Task: estimate the PBEsol+D3 result for a (010)-oriented magnesium germanium diarsenide surface [Pna21, #33] (4.2 Å film).
Answer: E_vac − E_CBM 4.12 eV

Q: What does r2SCAN meta-GGA give for ordered Si0.5Ge0.5S2O6 [P-1, #2]?
A: The E_mix (ref. GeS2O6 and SiS2O6, both P21/c) is 1.549 meV per atom.

Q: What does LDA (VWN) give for 1T-hafnium(IV) sulfide [P-3m1, #164]?
A: The calculated bandgap energy is 0.66 eV.
As measured, HfS2 (P-3m1) has a band gap of 1.96 eV.

Q: What does DFT-LDA give for F at the O position (next to 4 Ge) in ordered Sn0.5Ge0.5O [P4/nmm, #129] (1 in 16) (remark: doubtful: it includes the strain energy of another functional's geometry)?
A: The substitution energy E_sub is 0.54 eV.

Task: estimate the PBE+D3(BJ) result for ordered W0.5Mo0.5S1.5Se0.5 [Cm, #8].
Answer: volume per atom 18.0 Å³/atom

Q: What does MACE-MPA-0 (machine-learned potential) give for the (100) surface of CoNiSi4 [P4/nmm] (5.6 Å film)?
A: The surface formation energy is 1.41 J/m².

Q: What does r2SCAN meta-GGA give for ordered TaS0.5Se1.5 [P3m1, #156] (remark: doubtful)?
A: The near-Fermi-level density of states (DOS, window half-width ≈ 0.4 eV) is 0.613 states/eV per atom.

Q: What does r2SCAN meta-GGA give for Al at the Zn position (site 2 of 2) in Zn2HfSnO6 [R3, #146] (1 in 8)?
A: The calculated largest gap near EF is 3.028 eV and the calculated HOMO-LUMO energy gap ΔEHL is 0.000 eV.

Q: What does DFT (PBEsol) give for a (110)-oriented TaVWSi6 surface [I4mm, #107] (6.8 Å film)?
A: The mean nearest-neighbor separation is 2.539 Å, the geometric slab thickness excluding atomic radii is 4.636 Å and the shortest interatomic contact is 2.452 Å.

Q: What does SevenNet-l3i5 (machine-learned potential) give for a neutral O vacancy defect (next to 1 Ta and 1 Ti) in Ba2TiTaO6 [P4/mmm, #123] (30-atom cell, from the pure elements)?
A: The defect formation energy is 6.22 eV.

Q: What does MACE-MPA-0 (machine-learned potential) give for neutral antisite Al on the Cu sublattice in AlCu [R-3m, #166] (32-atom cell, Al-rich)?
A: The defect formation energy is 0.12 eV.

Task: estimate the MACE-MPA-0 (machine-learned potential) result for a neutral O vacancy (6-fold site) in Sr2ZrTiO6 [I4/m] (30-atom cell, from the pure elements).
Answer: defect formation energy 5.65 eV

Q: What does r2SCAN meta-GGA give for MgZnS2 [R3m]?
A: The orientationally averaged effective hole mass (harmonic average) is 0.509 m0.

Q: What does DFT (PBEsol) give for V2NbWO8 [Imm2, #44]?
A: The calculated bandgap energy is 0.00 eV.

Task: estimate the DFT (PBEsol) result for a sheet of Mo4SSe7 [Cm] (1 layer) (remark: doubtful).
Answer: E_vac − E_CBM 3.92 eV

Task: estimate the r2SCAN+rVV10 result for a (0001)-oriented HfNi3 surface [R-3m, #166] (6.3 Å film).
Answer: surface formation energy 2.70 J/m²

Task: estimate the HSE06@PBE result for WMoTe4 [Pmma].
Answer: calculated bandgap energy 1.15 eV

Q: What does DFT (PBEsol) give for Si4Ge3C [P-43m, #215]?
A: The B0 is 95 GPa.

Q: What does PBE0@PBE give for ordered InSe0.5S0.5 [R3m, #160]?
A: The calculated lowest direct bandgap is 1.567 eV.

Task: estimate the MS2 result for a sheet of r-BN [R3m] (4 layers) (remark: doubtful).
Answer: ionization potential (IP) 5.93 eV

Q: What does r2SCAN meta-GGA give for CuPt-ordered In0.5Ga0.5P [R3m, #160]?
A: The cell length a is 4.013 Å, the unit-cell parameter c is 19.75 Å, the mass density is 4.458 g/cm³, the mean nearest-neighbor separation is 2.409 Å and the shortest interatomic contact is 2.353 Å.

Q: What does WC give for AlInS3 [R3c, #161]?
A: The calculated bandgap energy is 1.44 eV.

Q: What does DFT (PBE) give for Sn at the Ge position in Ti3VSi2Ge2 [Pmmm, #47] (1 in 8)?
A: The substitution energy E_sub is 1.01 eV.

Task: estimate the PET-OMAD-S+D3(BJ) (machine-learned potential) result for Sr2Ca2AsPBr2 [I4/mmm, #139].
Answer: B0 48 GPa

Task: estimate the DFT (PBE) result for the (0001) surface of alpha-quartz SiO2 [P3121] (9.1 Å film).
Answer: ionization potential (IP) 8.58 eV
When SiO2 (amorphous) is measured, the ionisation energy is 9.4 eV.

Task: estimate the SevenNet-0+D3(BJ) (machine-learned potential) result for magnesium silicon nitride [P3m1, #156].
Answer: ΔHf -1.03 eV per atom

Task: estimate the DFT-LDA result for a (100)-oriented InGa2As3 surface [Imm2, #44] (4.1 Å film).
Answer: mean nearest-neighbor separation 2.420 Å, geometric slab thickness excluding atomic radii 2.566 Å and shortest interatomic contact 2.386 Å

Task: estimate the DFT (PBE) result for a (100)-oriented ScBS3 surface [I-4m2, #119] (6.8 Å film) (remark: doubtful: it includes the strain energy of another functional's geometry).
Answer: surface formation energy 0.30 J/m²

Task: estimate the MACE-MPA-0 (machine-learned potential) result for CaMgTi4O8 [Amm2, #38].
Answer: ΔHf -3.02 eV per atom

Task: estimate the r2SCAN meta-GGA result for a (0001)-oriented corundum-type diindium trioxide surface [R-3c, #167] (12.3 Å film).
Answer: mean nearest-neighbor separation 2.090 Å, geometric slab thickness excluding atomic radii 10.07 Å and shortest interatomic contact 1.990 Å

Q: What does DFT-LDA give for F at the O position (site 1 of 6) in ordered Hf0.25Zr0.75O2 [Pmm2, #25] (12.5% F) (remark: doubtful: the moment doesn't fit the electron count, so bands are partly filled on this k-mesh)?
A: The calculated largest gap near EF is 3.540 eV and the calculated HOMO-LUMO energy gap ΔEHL is 0.000 eV.

Q: What does HSE06+D3(BJ) give for Be2BiI [P3m1, #156]?
A: The calculated lowest direct bandgap is 0.371 eV.